An In vacancy with added 2 H (charge +1; 1.5 Å into the amorphous In3GaZn2O8 from the interface; nearest its centre are Zn at 1.3 Å, O at 1.3 Å and H at 1.6 Å) in a stack of a-Al₂O₃-coated a-In₃GaZn₂O₈ was studied in PBEsol on HSE06 geometries (remark: atoms' shifts narrowly missed their lab check; one small model of the interface; includes a wider rearrangement of the stack), where its defect-induced initial-state ΔEB(In 3d) for one atom at a distance of 2.9 Å from the defect center equals 0.29 eV, its defect-induced initial-state ΔEB(O 1s) for one atom at a distance of 3.0 Å from the defect center equals 0.38 eV, its defect-induced initial-state ΔEB(Al 2p) for one atom at a distance of 3.1 Å from the defect center equals 0.31 eV, its defect-induced initial-state ΔEB(In 3d) for one atom at a distance of 3.4 Å from the defect center equals 0.27 eV, its defect-induced initial-state ΔEB(O 1s) for one atom at a distance of 3.7 Å from the defect center equals 0.21 eV and its defect-induced initial-state ΔEB(O 1s) for one atom at a distance of 3.8 Å from the defect center equals -0.32 eV.